Formula, Symmetry, Case, Theory, Remark, Result, observed
tetragonal PbLi2GeSe4, I-4, -, PBE+D3(BJ), -, enthalpy of formation -0.6 eV per atom, -
MgCd2ZnTe4, I-4, -, PET-OMAD-S+D3(BJ) (machine-learned potential), -, lowest q = 0 optical phonon frequency ν_opt (minus sign if imaginary) 36.52 cm⁻¹, -
monoclinic Zr2LaNaO6, Cm, -, LDA, -, calculated electronic band gap 3.3 eV, -
TiTaC2, R-3m, -, PBEsol, -, lattice parameter a 3.097 Å; lattice parameter c 15.11 Å; D_calc 10.03 g/cm^3; average nearest-neighbour interatomic distance 2.181 Å, -
orthorhombic VSeClBr, Imm2, using the VSClBr cell parameters, PBE+D3(BJ), -, average nearest-neighbour interatomic distance 2.360 Å; ⟨d⟩ from the Se site to its 2 NNs 2.233 Å, -
orthorhombic PdTiSi4, Amm2, using the TiNiSi4 cell parameters, PBE, -, N(E) within ~0.2 eV of E_F 0.558 states/eV per atom, -
monoclinic ordered Sn0.25Ge0.5Si0.25O2, Pm, under uniaxial strain of -1.5% in the [010] direction, MACE-MPA-0 (machine-learned potential), -, mean atomic volume 10 Å3/atom, -
SrZrC4, C2/m, -, PBEsol, without LO-TO splitting, highest-frequency Γ mode without LO–TO splitting 1613 cm⁻¹, -
CuSnPbBr6, P312, at 8 GPa, r2SCAN, -, N(E) within ~0.2 eV of E_F 0.216 states/eV per atom, -
monoclinic AlGa2YN4, Pm, -0.8% (001) biaxial strain, PET-OMat-S (machine-learned potential), -, E(ε) − E(0) 1.354 meV per atom; average of the two in-plane principal stresses (tension taken as positive) -2.044 GPa, -
monoclinic ordered IrNi3Ge0.5Si3.5, Pm, -, PBEsol, -, enthalpy of formation -0.6 eV per atom, -
tetragonal InAu, P4/mmm, initial symmetry P4/mmm, PET-OMat-S (machine-learned potential), -, enthalpy of formation -0.1 eV per atom, "InAu (phase not stated): formation enthalpy -10.8 kcal/mol, or -0.234 eV/atom (298.15 K)"